{"compound": "4H-SiC with SiO2 films on its polar faces (model 4)", "system": "C atom (bonded to 1 P at 1.80 Å and 3 Si at 1.90 to 1.96 Å; bonded to the added P; 1.3 Å into the 4H-SiC from the interface at the Si face (0001) of 4H-SiC) at a C dangling bond (backed by three C, a C on a Si site of the top layer) with P in place of the C (charge +1; spin moment 1 μB; 0.8 Å into the 4H-SiC from the interface at the Si face (0001) of 4H-SiC) in a stack", "method": "HSE06", "remark": "one small model of the interface", "IAO-derived net atomic charge q(C) in the ground state [e]": -1.01}